Calculated properties

MACE-MPA-0 (machine-learned potential) run on YAlO3 (R32), +2% biaxial strain in the (0001) plane finished: strain energy = 9.466 meV per atom, average of the two in-plane principal stresses (tension taken as positive) = 6.361 GPa
LDA run on orthorhombic Al1 Ga7 Sb8 (Pmm2), ε_biax = -1.6% in the (001) plane finished: strain energy = 4.267 meV per atom, average of the two in-plane principal stresses (tension taken as positive) = -1.575 GPa
PET-OMAD-S (machine-learned potential) run on rhombohedral Ag3 B1 O3 (R3̄c), ε_biax = +1.5% in the (0001) plane (remark: doubtful: it relaxed to a cell whose proportions differ from the given one's by over 8%) finished: strain energy = 1.755 meV per atom, average of the two in-plane principal stresses (tension taken as positive) = 1.534 GPa
PBE run on Ag3Cu2In (P-6m2), +3% biaxial strain in the (0001) plane (remark: doubtful) finished: strain energy = 12.04 meV per atom